Computed values

When a substitutional silver dopant in C (Fd-3m) (net spin moment: 1 μB for charge +2, 2 μB for charge +1) is calculated with HISS (remark: the spin is unsure; such values missed their lab check), the E$_{rel}$ (q = +2, from the q = +1 geometry) is 0.20 eV, the S$_{HR}$ in charge state +2, from the geometry of charge state +1 is 6.2, the effective vibrational energy ħΩ of the charge +2 state along the +2/+1 configuration coordinate is 33 meV, the E$_{rel}$ (q = +1, from the q = +2 geometry) is 0.20 eV, the S$_{HR}$ in charge state +1, from the geometry of charge state +2 is 6.2 and the effective vibrational energy ħΩ of the charge +1 state along the +2/+1 configuration coordinate is 33 meV.
When an O atom (bonded to 1 In and 2 Ga; 2.85 Å from the defect) at interstitial H (charge -1; as a hydroxyl; nearest metals Ga at 2.5 Å, Ga at 2.6 Å, Ga at 2.8 Å, Ga at 3.0 Å and Ga at 3.2 Å) in a-InGaO (In:Ga = 1:5) is calculated with r2SCAN (remark: such values missed their lab check; a learned potential made the glass; metals trap two of the electrons, and in HSE06 such forms are almost never as stable as charge +1; includes a lasting rearrangement of the glass), the ¹⁷O quadrupolar coupling constant C_Q is 5.11 MHz and the asymmetry η$_{Q}$ of the quadrupole coupling tensor is 0.59.
When a substitutional strontium impurity at the zirconium site in monoclinic ZrO$_{2}$ (net spin moment: 1 μB for charge +1, 0 μB for charge 0) is calculated with DD-r2SCAN (remark: the same atoms are lower as another defect; the host also self-traps holes; such values missed their lab check), the vertical photoionisation energy for hole release from charge state +1 is 2.62 eV.
We ran LAK on r2SCAN geometries on a Zn atom (neighbours O at 1.93, 1.97 and 2.06 Å; H at 1.70 Å; nearest metal Zn at 2.79 Å; 1.7 Å from the defect) at an O vacancy holding two H (charge +2; as one H on metal and a hydroxyl; the missing O was bonded to 2 In and 2 Zn; nearest metals Zn at 1.9 Å, In at 2.1 Å, Zn at 2.6 Å, In at 3.0 Å and In at 3.6 Å) in a-InZnO (In:Zn = 1:1) (remark: such values missed their lab check; a learned potential made the glass; the sign means little, as η is near 1) and found that its electric quadrupole interaction constant C_Q(⁶⁷Zn) is 13.3 MHz and its asymmetry η$_{Q}$ of the quadrupole coupling tensor is 0.93.
We ran r2SCAN+rVV10 on the reaction SbH3(g) → SbH2* + H* (dissociative adsorption) at the two atoms of the upper terrace's last dimer (bare Si and bare Si) on clean Si(001)-(2×1) with rebonded SB steps (4.73 nm² surface cell) (remark: the steps were kept buckled, though a level form with spins is lower in some methods) and found that its interatomic distance of the newly created Sb-Si bond in the reaction product is 2.60 Å and its interatomic distance of the newly created H-Si bond in the reaction product is 1.49 Å.
When Y on Hf's site next to interstitial Cu in monoclinic HfO2 (P21/c) (charge 0, atom: O with 1 Cu at 1.96 Å, 2 Hf at 2.11 to 2.12 Å and 1 Y at 2.32 Å, 2.0 Å from the defect) is calculated with r2SCAN, the ground-state Bader charge of O is -1.30 e and the Bader charge difference Δq of O (defective minus pristine crystal) is 0.00 e.
We ran TASK on gallium on the silicon site near the interface of Si$_{3}$N$_{4}$ on polar-face GaN (4.0 Å from the Ga-face GaN (0001) interface (interface 1) into the amorphous Si$_{3}$N$_{4}$, bonded to 4 N) (remark: one site in one model; its rebonding leaves an atom further out short of a bond; involves a charge at which the stack's own anions bond to each other; the same calculation in HSE06 missed its lab check) and found that its U_eff (q = 0) is 0.21 eV.
We ran r2SCAN+rVV10 on a shorted FeCAP made of (001)-oriented Pca21 Hf$_{0.5}$Zr$_{0.5}$O$_{2}$ and (100)-oriented, oxygen-terminated IrO$_{2}$ electrodes (8 cation planes thick, ordered alloy, rutile IrO2 strained to fit the film, abrupt single-domain model, polarization counted from cubic fluorite, with 1/2 O removed for each outermost cation at its top interface, at the bottom electrode) (remark: this method missed its lab check; an electrode reconstructed; includes any change in the interface's bonding) and found that its n-type Schottky barrier for P away from the electrode relative to P toward it is 2.20 eV and its effective screening length λ$_{eff}$ is 0.277 Å.
When the band of the Ti-Cl stretch of Cl bonded to Mo and Ti (one mode per cell) at the reacting site before the step TiCl3* → TiCl2* + Cl* (earlier: TiCl4 dissociates at its bond to Cl) on bare Mo(110) (1.1 nm² cell) is calculated with rev-vdW-DF2 (remark: not checked against measurements), the infrared intensity per cell for polarization perpendicular to the surface is 2.5 km/mol.
When an O atom (neighbours Ga at 1.87 Å (which has 4 O), Ga at 1.87 Å (4 O), Zn at 1.97 Å (4 O); 2.53 Å from the defect) at an O vacancy (charge 0; the missing O was bonded to 2 Ga and 1 Zn; nearest metals Ga at 1.4 Å, Ga at 1.6 Å, Zn at 2.3 Å, Ga at 2.8 Å and Ga at 3.2 Å) in a-GaZnO (Ga:Zn = 5:1) is calculated with r2SCAN with a full core hole (remark: such values missed their lab check; a learned potential made the glass), the O K-edge NEXAFS onset shift referenced to the same atom without the defect is 0.26 eV and the O K-edge absorption centroid shift relative to the same atom without the defect is -0.28 eV.
We ran rev-vdW-DF2 on Al(C2H5)3 adsorbed on Al/Ir-terminated IrAl(110) precovered with 2.9 CH2CHCH2 per nm² (1.02 nm² cell) (remark: an adsorbed state may be short-lived; it may split as it lands) and found that its q$_{Bader}$(ads) is -0.12 e, its ΔWF on adsorption is 0.61 eV and its wavenumber of the stiffest harmonic adsorbate mode is 2992 cm^-1.
We ran LAK on r2SCAN geometries on GaN (P63mc) with Sb on 2.78% of the N sites (1.2×10²¹ cm⁻³) (periodic array of neutral dopants, at the undoped r2SCAN lattice, no spin-orbit coupling) (remark: not checked against measurements) and found that its VBM shift upon doping, with host-core alignment is -0.152 eV, its spectral weight retained by the valence band edge is 77 %, its Sb-projected weight of the valence-band edge is 1.6 %, its E$_{C}$(doped) − E$_{C}$(undoped) with the host cores aligned is 0.037 eV, its retained spectral weight at the conduction band minimum (CBM) is 92 % and its CBM weight on Sb is 0.9 %.
When Mn on Ga's site next to P on N's site in wurtzite GaN (P63mc) (charge +2, spin 1, about C3v symmetry, nucleus: Ga with 4 N at 1.93 to 1.95 Å, 5.77 Å from the atom with the most spin, mean of 6 alike) is calculated with DD-PBE0 on HSE06 geometries, the ⁶⁹Ga quadrupole coupling constant is -5.96 MHz and the Voronoi spin population of the atom is 0.001 electrons.
When an O atom (neighbours Ga at 1.96 Å (which has 4 O), In at 2.09 Å (5 O), In at 2.17 Å (5 O), Zn at 2.25 Å (5 O); 1.8 Å from the defect) at an O vacancy (charge +2; the missing O was bonded to 2 In and 1 Ga; nearest metals In at 2.0 Å, Ga at 2.1 Å, Ga at 2.5 Å, In at 2.7 Å and Ga at 3.3 Å) in a-InGaZnO$_{4}$ model prepared by cooling at 3 K/ps is calculated with LAK with a full core hole on r2SCAN geometries (remark: such values missed their lab check; a learned potential made the glass), the O K-edge NEXAFS onset shift referenced to the same atom without the defect is 0.41 eV and the O K-edge absorption centroid shift relative to the same atom without the defect is -0.38 eV.
We ran PBEsol on r2SCAN geometries on molybdenum interstitial in amorphous Al$_{2}$SiO$_{5}$ (charge 0 e, most stable site in each amorphous cell, cell-averaged) (remark: not checked against measurements; a learned potential made the glass; this method may prefer other sites) and found that its insertion energy relative to bulk Mo is 4.26 eV and its E$_{sol}$ (ref. free Mo atom) is -2.85 eV.
We ran r2SCAN on Mg-substituted polar orthorhombic Hf$_{0.75}$Zr$_{0.25}$O$_{2}$ with Mg on 3.12% of cation sites and 1.56% of the O sites vacant to compensate it (fully relaxed (zero stress), one Hf$_{23}$Zr$_{8}$MgO$_{63}$ SQS realization, single ferroelectric domain, Voigt axes 1 ∥ long lattice vector and 3 ∥ P counted from fluorite) (remark: not checked against measurements) and found that its elastic modulus C44 is 88 GPa, its elastic modulus C55 is 82 GPa and its elastic modulus C66 is 122 GPa.